Computed values

LDA run on GeSi9 in R3m finished: calculated smallest direct gap = 1.350 eV
r²SCAN+D3(BJ) run on HfTi₂S₄Se₂ in P3̄m1, trigonal (remark: doubtful: the gap is so narrow that the bands may be crossed or inverted) finished: calculated smallest direct gap = 0.354 eV